Computed values

At the LDA+SOC level, a freestanding sheet of TiHfSe4 (in-plane strain: +2.25%, biaxial) shows a N(E) within ~0.2 eV of EF of 0.113 states/eV per atom. According to r2SCAN meta-GGA, BiInCu3Pd in P-6m2 (at 2 GPa) has a calculated band gap Eg of 0.00 eV. According to BLYP, ZnMg2O3 in P-3m1 has a V/N of 10.1 Å³/atom. At the DFT (PBEsol) level, Al4TaTi in Imma shows a N(E) within ~0.4 eV of EF of 0.467 states/eV per atom. At the DFT-LDA level, rhombohedral antimony(III) selenide in R-3m shows a modulus of rigidity (Hill average) of 29.86 GPa, an E_VRH of 74.12 GPa, an elastic tensor component C11 of 103.0 GPa, an elastic tensor component C12 of 29.18 GPa, an elastic tensor component C13 of 30.72 GPa and an elastic tensor component C33 of 57.50 GPa. According to r2SCAN meta-GGA, Ti3ZrSi8 in Amm2 (ε_[100] = +1.5%, uniaxial) has a calculated band gap Eg of 0.00 eV. According to DFT-LDA, Ga2In2Sb3As in Pmm2 has a ΔEf of -0.12 eV atom⁻¹. According to MACE-MPA-0 (machine-learned potential), Ir2RuWO8 in Cmmm (under biaxial strain of -1% in the (100) plane) has a strain energy of 3.555 meV/atom and an average in-plane normal stress (+ tensile, − compressive) of -5.069 GPa. At the r2SCAN meta-GGA level, Sc2BN3 in P-3m1 (remark: doubtful: the cell is unstable against strain in DFT) shows an elastic tensor component C11 of 105.3 GPa, an elastic tensor component C12 of 468.4 GPa, an elastic tensor component C13 of 115.5 GPa, an elastic tensor component C33 of 494.4 GPa and an elastic tensor component C44 of -50.93 GPa. According to r2SCAN meta-GGA, ZnO in F-43m (+3.6% shear strain between [001] and [110]) has a mh* (harmonic average over directions) of 0.560 m_0, a strain energy of 3.295 meV/atom and a shear stress τ of 2.383 GPa. Experimentally, unstrained ZnO (P63mc) has a hole mass of 0.59 m_e (overall value). According to r2SCAN meta-GGA, PtRu3 in Pmm2 (uniaxially strained by +1.6% along [010], zero transverse strain) has a N(E) within ~0.2 eV of EF of 1.099 states/eV per atom, a ⟨vF⟩ of 3.865 10⁵ m/s, a strain energy of 6.125 meV/atom and a σ_uniaxial (tensile > 0) of 8.828 GPa. At the DFT (PBE) level, CaSr3Se4 in Cmmm (under biaxial strain of -1.6% in the (001) plane) shows a maximum first-shell Se–neighbour separation r_max of 3.153 Å and an out-of-plane strain ε⊥ for the (001) orientation of 1.072 %.